Computed values

An O atom (bonded to 4 Ga; 2.54 Å from the defect) at an O vacancy holding two H (charge 0; as two H on metals; the missing O was bonded to 1 In, 2 Ga and 1 Zn; nearest metals Ga at 2.0 Å, Ga at 2.2 Å, In at 2.3 Å, Zn at 2.8 Å and Ga at 3.4 Å) in amorphous phase of In-Ga-Zn-O with 2:3:1 cation stoichiometry was studied in LAK on r2SCAN geometries (remark: such values missed their lab check; a learned potential made the glass), where its oxygen-17 quadrupolar coupling C_Q equals 3.47 MHz. polar orthorhombic (Pca21) ZrO2 with Ge on 6.25% of the cation sites and Sn on 6.25% of the cation sites (stress-free, one quasi-random Zr28Ge2Sn2O64 cell, single domain, axis 1 the long one and 3 along the polarization as counted from fluorite) was studied in r2SCAN (remark: not checked against measurements; the polar phase is strongly distorted; uncertain, as one strain is very soft), where its piezoelectric coefficient d<sub>33</sub> equals -6.3 pm/V, its piezoelectric coefficient d<sub>31</sub> equals -17.7 pm/V, its piezoelectric coefficient d<sub>32</sub> equals -1.9 pm/V, its piezoelectric coefficient d<sub>15</sub> equals -29.0 pm/V and its piezoelectric coefficient d<sub>24</sub> equals 12.5 pm/V. the reaction 2 CoSi2(s) + CoH(PF3)4(g) → 2 CoP2(s) + CoSi(s) + 3 SiF4(g) + 1/2 H2(g) was studied in optB88-vdW//rev-vdW-DF2 (remark: this method missed its lab check, putting depositions too far uphill), where its ΔE<sub>el</sub> for the reaction equals -10.19 eV, its Gibbs free energy of reaction at 200 °C and 1 bar partial pressure of each gas equals -11.74 eV, its Gibbs free energy of reaction at 300 °C and 1 bar partial pressure of each gas equals -12.03 eV and its Gibbs free energy of reaction at 400 °C and 1 bar partial pressure of each gas equals -12.31 eV. An O atom (bonded to 1 In and 2 Ga; 3.87 Å from the defect) at interstitial H (charge -1; as a hydroxyl; nearest metals Ga at 2.5 Å, Ga at 2.6 Å, In at 2.8 Å, In at 3.0 Å and In at 3.1 Å) in amorphous In-Ga oxide (In:Ga = 1:2) was studied in HSE06 on r2SCAN geometries (remark: such values missed their lab check; a learned potential made the glass; metals trap two of the electrons, and in HSE06 such forms are almost never as stable as charge +1; includes a lasting rearrangement of the glass), where its oxygen-17 quadrupolar coupling C_Q equals 6.53 MHz. Within r2SCAN with a full core hole, an O atom (neighbours Zn at 1.97 Å (which has 4 O), In at 2.07 Å (5 O), Zn at 2.10 Å (5 O), Zn at 2.41 Å (4 O); 2.37 Å from the defect) at an O vacancy (charge +2; the missing O was bonded to 2 In and 2 Zn; nearest metals Zn at 2.3 Å, Zn at 2.3 Å, In at 2.7 Å, In at 3.0 Å and Zn at 3.0 Å) in amorphous In-Zn oxide (In:Zn = 1:2) (1 eV broadening, energy scale calibrated to ZnO's measured peak) (remark: such values missed their lab check; a learned potential made the glass) is found to have a photon energy at which the O K-edge absorption cross section first reaches 0.25 Mb of 531.29 eV, an O K-edge XAS centroid (528–548 eV) of 538.23 eV, an energy of the 1st of 3 peaks in the oxygen K-edge X-ray absorption spectrum of 533.1 eV, an E<sub>peak</sub> (O K-edge XAS, 2nd of 3 peaks) of 537.9 eV and an O K-edge XAS peak energy E<sub>peak</sub> (3rd of 3) of 541.2 eV. One impact of a neutral 50 eV Ar atom on dimerized Si<sub>0.5</sub>Ge<sub>0.5</sub>(100) (2×1) with one Cl adsorbed on every dimer atom (incident along the normal, aimed at a point 0.1 Å from the highest atom, which is Cl, on a line that passes 0.10 Å from Cl 2.0 Å above the top and 0.75 Å from Ge at the top, slab at 0 K, at the moment of the greatest force on the projectile) was studied in RPBE on r2SCAN geometries (remark: not checked against measurements; one trajectory, not a mean), where its E<sub>pot</sub> relative to the resting slab plus the isolated projectile equals 26.66 eV. Within r2SCAN-D4/SMD//B3LYP-D4, Si-O bond breaking by H<sub>2</sub>F<sub>3</sub>⁻(aq) in SiO<sub>2</sub> modeled as a Si(OSiH<sub>3</sub>)<sub>2</sub>(OH)-OH cluster (3 further explicit waters, etchant at 1 mol/L, associative path) (remark: this method missed its lab check) is found to have a free energy of activation ΔG<sub>act</sub> (25 °C, max. rise from reactants or any prior minimum) of 46.0 kJ/mol and a common logarithm of the transition-state theory (TST) rate per bond per second in 1 molar etchant at 25 °C of 4.7. An In atom (bonded to 6 O; 2.63 Å from the defect) at interstitial H (charge +1; as a hydroxyl; nearest metals In at 2.6 Å, In at 2.6 Å, In at 2.7 Å, In at 2.7 Å and In at 2.8 Å) in amorphous phase of In-Ga-Zn-O with 5:1:3 cation stoichiometry was studied in LAK on r2SCAN geometries (remark: such values missed their lab check, which had only other elements; a learned potential made the glass), where its C_Q(¹¹⁵In) equals -177 MHz.